{"formula": "tetragonal Nb4Co3PtSi8", "sg": "I-42m, No. 121", "xc": "PET-OMat-S (machine-learned potential)", "remark": "without LO-TO splitting", "highest-frequency Γ mode without LO–TO splitting [cm^-1]": 409}
{"formula": "tetragonal Ta6HfRu", "sg": "I4/mmm, No. 139", "xc": "SCAN+rVV10", "electronic DOS in a window of about ±0.2 eV centered on the Fermi energy [states/eV per atom]": 0.932}